First-principles data

Calculations on TlBaBiBr6 in P-31c with r2SCAN+rVV10 yield a calculated lowest direct bandgap of 3.20 eV and a calculated SOC-corrected band gap of 2.05 eV.